With r²SCAN, we obtain for an O atom (bonded to 4 In; 3.19 Å from the defect) at interstitial H (charge +1; as a hydroxyl; nearest metals In at 2.6 Å, In at 2.6 Å, In at 2.7 Å, Ga at 2.8 Å and In at 3.0 Å) in amorphous In-Ga-Zn-O (In:Ga:Zn = 4:2:3) (remark: such values missed their lab check; a learned potential made the glass) a nuclear quadrupole coupling constant C_Q of ¹⁷O of 2.86 MHz and a quadrupole asymmetry parameter η of 0.49.
With scalar-relativistic r²SCAN, we obtain for the zinc–silver neutral-atom pair in isolation (lowest state found, referenced to the free atoms) (remark: not checked against measurements) a potential energy of interaction with the atoms 0.3 Å apart of 8817.4 eV, a potential energy of interaction with the atoms 0.35 Å apart of 5910.3 eV, a potential energy of interaction with the atoms 0.4 Å apart of 4112.1 eV, a potential energy of interaction with the atoms 0.45 Å apart of 2968.2 eV, a potential energy of interaction with the atoms 0.5 Å apart of 2133.0 eV and a potential energy of interaction with the atoms 0.6 Å apart of 1120.1 eV.
Calculations on N substituting for O together with added H near the amorphous SiO<sub>2</sub>/amorphous InGaZnO<sub>4</sub> interface (structural model 2) (1.5 Å deep in a-InGaZnO<sub>4</sub>, measured from interface 1) with HSE (remark: one site in one model; the passivant doesn't stay bonded at the defect; not checked against measurements) yield a detachment energy of hydrogen as a free atom, with the charge state staying at +1 of 3.09 eV.
Calculations on adsorbed cyclo[C(CH(CH<sub>3</sub>)<sub>2</sub>)CH<sub>2</sub>CH<sub>2</sub>C(CH<sub>3</sub>)CHCH] on the Ru(10-15) surface with rev-vdW-DF2 yield a shortest interfacial C–Ru bond, adsorbate C to surface Ru of 2.18 Å, a shortest interfacial H–Ru bond, adsorbate H to surface Ru of 1.95 Å and a longest C–C bond in the adsorbed species of 1.54 Å.
Calculations on Cu6 adsorbed on single-layer 1T-SnS<sub>2</sub> (lowest-energy structure found, unreacted with the surface) with GGA-PBEsol (remark: the same calculation in r2SCAN+rVV10 missed its lab check; a much lower form may have been missed; a larger cell may hold a lower, longer shape; rests on an intact structure that is metastable against reacting with the surface) yield an energy cost of dividing into two surface-bound clusters with 3 and 3 atoms of 1.67 eV.
Calculations on wurtzite AlN with 8.33% B and 8.33% Lu on the cation sublattice (fully relaxed, single Al<sub>40</sub>B<sub>4</sub>Lu<sub>4</sub>N<sub>48</sub> SQS, single domain) with r²SCAN+rVV10 yield a piezoelectric tensor component e33 at fixed internal coordinates of -0.47 C/m2, a piezoelectric tensor component e33, internal-displacement contribution of 2.07 C/m2 and an elastic stiffness coefficient C33, clamped-ion contribution of 460 GPa.
Calculations on the etch step (*Si)2SiF2 → the surface without it + SiF2(g) (SiF2 leaving; once the site has reacted with 1 HF) on Si(111), with one H on each top Si atom (1.15 nm² cell) with r²SCAN+rVV10 (remark: this method missed its lab check on barriers; no saddle was found) yield a kinetic barrier of 3.26 eV.
With a collision-limit estimate on ωB97M(2)//PBE0-D3(BJ), we obtain for the gas-phase reaction Cu(acac)(PMe3) → Cu(acac) + PMe3 (acac: acetylacetonato) (remark: not checked against measurements) a log₁₀ of the upper-bound high-pressure-limit rate coefficient in s⁻¹ at 200 °C of -3.1, a log₁₀ of the upper-bound high-pressure-limit rate coefficient in s⁻¹ at 300 °C of 0.6 and a log₁₀ of the upper-bound high-pressure-limit rate coefficient in s⁻¹ at 400 °C of 3.1.
Calculations on adsorbed CH<sub>3</sub>C(CH)CH<sub>2</sub> on N/Ti-terminated TiN(100) with rev-vdW-DF2 yield a Bader charge on the adsorbate (net) of -0.91 e, a ΔWF on adsorption, 1.07 nm² per adsorbate of 0.57 eV and a harmonic ν<sub>max</sub> of the adsorbate of 3013 cm^-1.
With B2GP-PLYP-D3(BJ)//ωB97X-D3(BJ), we obtain for the gas-phase dissociative electron attachment e⁻ + MoCp2(OH)2 → MoCp2(OH)⁻ + OH (remark: not checked against measurements) a thermochemical threshold at 0 K of 2.20 eV.
Calculations on the C<sub>Si</sub>–V<sub>Si</sub> pair in 4H-silicon carbide (4H, q = -1, Cs symmetry) with RPBE at r²SCAN's lattice (remark: the ground state's spin is unsure) yield a smallest bond length r(C–C) in the defect center of 1.573 Å.
Calculations on zinc blende aluminium phosphide in F-43m, no. 216 with r²SCAN yield a distance between Al and its 4 nearest P neighbours of 2.37 Å and a k<sub>stretch</sub>(Al–P) for the 4 nearest P atoms of 6.3 eV/Å².